When the reaction CH2NH* → CHNH* + H* on Al-terminated NiAl(100) is calculated with harmonic transition-state theory on r2SCAN+rVV10//rev-vdW-DF2 (remark: the same calculation in rev-vdW-DF2 missed its lab check on barriers), the log₁₀ of the forward rate constant kf (s⁻¹) at 200 °C is 5.9, the log₁₀ of the forward rate constant kf (s⁻¹) at 300 °C is 7.2, the log₁₀ of the forward rate constant kf (s⁻¹) at 400 °C is 8.2, the log10 of the backward rate constant in site⁻¹ s⁻¹ at 300 °C and unit coverages is 3.9 and the log10 of the probability of reaction per surface impingement from the gas at 300 °C is 0.0.

We ran DFT-PBEsol on B2Hf [P6/mmm] (AlB2 prototype) and found that its cell length a is 3.129 angstrom and its c lattice constant is 3.454 angstrom. Experimentally, B2Hf (P6/mmm) has a = 3.141 Å (hexagonal).

When a pair made of a N dopant on an O site and an Y dopant on a Ti site in anatase O2Ti (charge -1, spin 1/2, about C2v symmetry, nucleus: Ti with 5 O at 1.92 to 1.99 Å and 1 N at 1.97 Å, 1.97 Å from the atom with the most spin, mean of 2 alike) is calculated with r2SCAN on HSE06 geometries (remark: this charge is never the stable one), the e²qQ/h of ⁴⁷Ti is -8.99 MHz and the N↑ − N↓ in the atom's Voronoi cell is -0.025 electrons.

When As on O's site in monoclinic ZrO2 [P21/c] (on the 4e site with 3 Zr + 1 O neighbours at a mean 2.21 Å) is calculated with DFT-HSE06 (remark: not checked against measurements), the upper limit of the stable charge-state range is 7 e.

We ran PBEsol on HSE06 geometries on a pair made of a La dopant on a Zr site and a N dopant on an O site in zircon-type O4SiZr (charge 0, spin 1, about Cs symmetry, nucleus: O with 1 Si at 1.60 Å and 2 Zr at 2.14 to 2.27 Å, 2.69 Å from the atom with the most spin, mean of 2 alike) (remark: the ground state is unsure) and found that its ¹⁷O isotropic hyperfine coupling constant is -1.18 MHz, its axial component of the ¹⁷O hyperfine tensor, (A∥ − A_iso)/2 is -3.93 MHz and its N↑ − N↓ in the atom's Voronoi cell is 0.047 electrons.

When HCOOH* → CHOH* + O* on Rh(211) precovered with 9.4 CO/nm² (1.07 nm² surface supercell) is calculated with rev-vdW-DF2 (remark: the barrier may be too high, as the path starts above the reactants' lowest state), the O-C bond length in the transition state (breaking bond) is 2.09 angstrom, the ν_imag of the transition state (magnitude, slab frozen) is 138 cm-1, the net Bader charge of the adsorbate at the transition state is -0.41 e and the ZPE difference between transition state and initial state is -0.07 eV.

We ran harmonic transition-state theory on optB88-vdW//rev-vdW-DF2 on the reaction SiH2I* → SiHI* + H* on Co/Si-terminated CoSi2(110) (remark: the same calculation in rev-vdW-DF2 missed its lab check on barriers) and found that its log₁₀ of the forward rate constant kf (s⁻¹) at 200 °C is 11.3, its log₁₀ of the forward rate constant kf (s⁻¹) at 300 °C is 11.5, its log₁₀ of the forward rate constant kf (s⁻¹) at 400 °C is 11.7 and its log10 of the backward rate constant in site⁻¹ s⁻¹ at 300 °C and unit coverages is 12.3.

When an O atom (bonded to 1 Ga and 3 Zn; 1.85 Å from the defect) at interstitial H (charge +1; as a hydroxyl; nearest metals Ga at 2.4 Å, Zn at 2.5 Å, Zn at 2.5 Å, Zn at 2.7 Å and Zn at 2.7 Å) in amorphous Ga-Zn-O with Ga:Zn = 1:2 is calculated with HSE06 on r2SCAN geometries (remark: such values missed their lab check; a learned potential made the glass; includes a lasting rearrangement of the glass; the sign means little, as η is near 1), the NQCC C_Q for ¹⁷O is 3.11 MHz.

When a Zn atom (bonded to 4 O at 1.89 to 2.07 Å) in amorphous Ga-Zn-O with Ga:Zn = 1:1 (pristine, quenched model 7) is calculated with HSE06 on r2SCAN geometries (remark: such values missed their lab check; a learned potential made the glass), the ⁶⁷Zn quadrupole coupling constant (C_Q) is 24.2 MHz.

We ran DD-PBE0 + transition-state theory with r2SCAN prefactors on H interstitial in amorphous In-W-O (In:W = 5:1) (N = 165 atoms, sample 3) (remark: a learned potential made the glass; the activation energy is too high, to judge by measurements on In-Ga-Zn oxides) and found that its lg(D / cm² s⁻¹) at 100 °C, Fermi level at EC, with trapping at charge -1 is -24.1, its lg(D / cm² s⁻¹) at 200 °C, Fermi level at EC, with trapping at charge -1 is -19.2, its lg(D / cm² s⁻¹) at 300 °C, Fermi level at EC, with trapping at charge -1 is -15.9 and its lg(D / cm² s⁻¹) at 400 °C, Fermi level at EC, with trapping at charge -1 is -13.7.

When Mg at the Σ13 (431)[-111] symmetric tilt grain boundary in bcc Mo (substituting for Mo, 0.99 solute atoms per nm²) is calculated with PBEsol + Landauer transport (remark: the same calculation in r2SCAN missed its lab check on pure metals' clean boundaries; may not be converged), the excess specific resistance relative to the clean boundary is 0.030 fΩ m², the areal resistance is 0.800 fΩ m², the mean electron reflectivity is 49.6 % and the conductance per area from the Landauer formula is 0.6195 ×10¹⁵ S/m².

We ran RPBE//r2SCAN+rVV10 on the reaction Zr(py)* + 4 F* → Zr vacancy + ZrF4(py)(g) (py = pyridine) at a top Zr atom (originally bonded to 6 F) on amorphous ZrF4 model (surface unit cell of 1.39 nm²) (remark: not checked against measurements; one site of one small amorphous model) and found that its etch product desorption energy is 1.11 eV.

We ran DFT-PBEsol on interstitial K in Si2N2O [Cmc21] (in the lowest form on its migration path) (remark: not checked against measurements) and found that its charge-state +1 relaxation volume, Fermi level pinned to the valence band edge is 9.5 Å3 and its Ω_rel for q = +1 with EF at the conduction-band minimum is 19.9 Å3.

When an In atom (bonded to 6 O at 2.06 to 2.39 Å) in amorphous In-Ga-Zn oxide (In:Ga:Zn = 4:1:1) (defect-free, quenched sample 7) is calculated with DFT-r2SCAN (remark: such values missed their lab check, which had only other elements; a learned potential made the glass; the sign means little, as η is near 1), the ¹¹⁵In NQCC (C_Q) is 139 MHz and the quadrupole asymmetry parameter η is 0.96.

When S on O's site next to a vacancy of O in α-quartz SiO2 [P3221] (charge +1, spin 1/2, about C1 symmetry, nucleus: S with 2 Si at 2.10 Å, part of the defect, 2.1 Å from the atom with the most spin) is calculated with PBEsol on HSE06 geometries (remark: this charge is never the stable one; the isotropic part lacks core polarization), the A_iso(³³S) is 63.8 MHz and the b(³³S) [A∥ = a + 2b] is 10.9 MHz.

We ran DFT-r2SCAN on an In atom (bonded to 5 O; 3.27 Å from the defect) at an O vacancy (charge +2; the missing O was bonded to 1 In and 3 Zn; nearest metals Zn at 2.1 Å, Zn at 2.1 Å, In at 2.5 Å, Zn at 2.8 Å and In at 3.3 Å) in amorphous In-Zn-O with In:Zn = 1:3 (remark: such values missed their lab check, which had only other elements; a learned potential made the glass) and found that its ¹¹⁵In NQCC (C_Q) is -93 MHz and its quadrupole asymmetry parameter η is 0.67.